Computed values

Crystal & Case & Theory & Remark & Result \\
\hline
the reaction SiH2Cl2* → SiHCl2* + H* on Ni/Si-terminated NiSi(111) precovered with 8.6 CO per nm² & 1.16 nm² cell & harmonic transition-state theory on optB88-vdW//rev-vdW-DF2 & the same calculation in rev-vdW-DF2 missed its lab check on clean surfaces' barriers; the barrier may be too high, as the path starts above the reactants' lowest state & log10 γ (reaction probability per gas-phase collision with the surface, no blocking by the layer, 300 °C) -13.0 \\
dissociation of adsorbed HCOOH into adsorbed CHOH and O on Ru(10-15) at an EtCp precoverage of 1.8 nm⁻² & 1.69 nm² of surface per periodic cell & harmonic transition-state theory on r2SCAN+rVV10//rev-vdW-DF2 & the same calculation in rev-vdW-DF2 missed its lab check on clean surfaces' barriers; any barrier to entering the layer is left out & log10 γ (reaction probability per gas-phase collision with the surface, no blocking by the layer, 300 °C) 0.0 \\
reaction Rh(Me-amd)(CO)2* → Rh(Me-amd)(CO)* + CO* on Rh(111) precovered with 10.2 Si per nm² & 1.57 nm² cell, Me-amd: N,N'-dimethylacetamidinate & harmonic transition-state theory on optB88-vdW//rev-vdW-DF2 & the same calculation in rev-vdW-DF2 missed its lab check on clean surfaces' barriers; the barrier may be too high, as the path starts above the reactants' lowest state; may be too fast, as any rise to the separated fragments isn't counted & log10 of the reactive sticking coefficient at 300 °C 0.0 \\
reaction MoO$_{2}$(acac)2* → MoO(acac)2* + O* on Mo(110) precovered with 4.6 H per nm² & 1.75 nm² cell, acac: acetylacetonate & harmonic transition-state theory on rev-vdW-DF2 & this method missed its lab check on clean surfaces' barriers; may be too fast, as any rise to the separated fragments isn't counted & log10 γ (reaction probability per gas-phase collision with the surface, no blocking by the layer, 300 °C) 0.0 \\
surface reaction N$_{2}$H$_{4}$(ads) → 2 NH$_{2}$(ads) on Ir(111) with PF$_{3}$ preadsorbed at a coverage of 2.9 nm⁻² & 1.03 nm² of surface per periodic cell & harmonic transition-state theory on rev-vdW-DF2 & this method missed its lab check on clean surfaces' barriers; the barrier may be too low, as DFT didn't follow the whole path; any barrier to entering the layer is left out & log10 γ (reaction probability per gas-phase collision with the surface, no blocking by the layer, 300 °C) 0.0 \\